- MgCd5SeTe5 (P3m1, No. 156): DFT (LDA) hole mass (harmonic mean over directions) 0.185 m_e
- Sr2Ca2Sb2S (I4/mmm): WC hole mass (harmonic mean over directions) 0.320 m_e
- PbGe6Se3Te4 (R3m, No. 160): rev-vdW-DF2 hole mass (harmonic mean over directions) 0.723 m_e
- Sr2YTaO6 (P21/c, No. 14), pressure: 4 GPa: DFT-PBEsol (remark: doubtful) hole mass (harmonic mean over directions) 3.502 m_e
- BaSnCl4 (P4/mmm): DFT (r2SCAN) hole mass (harmonic mean over directions) 1.328 m_e, shear modulus (Hill average) 10.34 GPa, Young's modulus (Hill average) 28.39 GPa, elastic constant C11 53.25 GPa, elastic constant C12 34.06 GPa
- CdPb4S5 (I4/mmm, No. 139), uniaxially strained by +1% along [100]: DFT-PBEsol hole mass (harmonic mean over directions) 0.204 m_e, energy relative to the unstrained cell 0.440 meV/atom, uniaxial stress, positive in tension 0.620 GPa
- ScBr2I (C2/m, No. 12), +2.4% biaxial (001) strain at constant perpendicular cell length: DFT (r2SCAN) hole mass (harmonic mean over directions) 0.941 m_e
- SiSSe (P21/c), +1% uniaxial strain along [001]: rev-vdW-DF2 (remark: doubtful) hole mass (harmonic mean over directions) 1.690 m_e
- Cs2Na2HfTe4 (C222, No. 21): MN15-L hole mass (harmonic mean over directions) 1.002 m_e
- C16H30Si2 (P-1, No. 2), pressure: 2 GPa: rVV10 (remark: doubtful: two programs disagree under rVV10) hole mass (harmonic mean over directions) 2.687 m_e
- Y2SiCrO8 (I-4, No. 82), cell parameters taken from Y2SiMoO8: MGGAC (remark: doubtful) hole mass (harmonic mean over directions) 4.522 m_e
- PbGe2Cl6 (C2/m, No. 12), -3% uniaxial deformation along [100], cell otherwise fixed: LMBJ hole mass (harmonic mean over directions) 2.696 m_e
- Zn2HfSiO6 (R3, No. 146): DFT-PBEsol (remark: doubtful) hole mass (harmonic mean over directions) 3.864 m_e
- LaYAl2O6 (Imm2, No. 44), pressure: 9 GPa: rev-vdW-DF2 (remark: doubtful) hole mass (harmonic mean over directions) 1.031 m_e
- NaLiZnS2 (P3m1), +0.75% biaxial strain in the (0001) plane: BLYP+D3 hole mass (harmonic mean over directions) 0.757 m_e, energy relative to the unstrained cell 0.834 meV/atom, mean in-plane stress, positive in tension 0.911 GPa
- Al6Te2Se3S (P3m1): r²SCAN+D3(BJ) hole mass (harmonic mean over directions) 0.342 m_e
- Sn2TeSe6 (P-31m, No. 162): TASK hole mass (harmonic mean over directions) 1.000 m_e
- CAtN (R3m), on the lattice of CIN: DFT (LDA) (remark: doubtful) hole mass (harmonic mean over directions) 1.020 m_e
- PbCd2ZnSe4 (Cm): DFT-PBEsol hole mass (harmonic mean over directions) 0.636 m_e, energy relative to the Pm order with 62% unlike pairs -6.788 meV/atom
- Al2TeO6 (P-31m, No. 162): DFT (r2SCAN) hole mass (harmonic mean over directions) 0.978 m_e
- CsBrF6 (R-3m, No. 166), +3% uniaxial deformation along [0001], cell otherwise fixed: hybrid DFT (HSE06) (remark: doubtful) hole mass (harmonic mean over directions) 6.625 m_e
- SiSn (I-4, No. 82): vdW-DF hole mass (harmonic mean over directions) 0.102 m_e
- H4MnSb3NS6 (R3, No. 146): DFT (r2SCAN) (remark: doubtful) hole mass (harmonic mean over directions) 1.174 m_e
- PbB2SnO6 (R-3, No. 148): DFT (LDA) hole mass (harmonic mean over directions) 1.880 m_e
- Sr3Sc2O6 (I4/mmm): r²SCAN+rVV10 hole mass (harmonic mean over directions) 1.300 m_e
- Sr2ZrPtO6 (I4/m, No. 87): WC (remark: doubtful) hole mass (harmonic mean over directions) 1.870 m_e
- Pb2MgSe3 (Immm, No. 71): GLLB-SC hole mass (harmonic mean over directions) 0.243 m_e
- Cu2GaAlO4 (P-3m1, No. 164), (0001) biaxial strain, ε = -0.8%: revTPSS (remark: doubtful) hole mass (harmonic mean over directions) 2.568 m_e
- C17H22B10 (P-1): r²SCAN+D3(BJ)-ATM (remark: doubtful) hole mass (harmonic mean over directions) 5.871 m_e
- C2H14F4O5SZr (P-1, No. 2): rVV10 (remark: doubtful) hole mass (harmonic mean over directions) 7.132 m_e
- Cd5HgS4Se2 (P3m1, No. 156): DFT (r2SCAN) hole mass (harmonic mean over directions) 0.299 m_e
- Cu2ZrO3 (P21/m, No. 11): rVV10 (remark: doubtful) hole mass (harmonic mean over directions) 3.555 m_e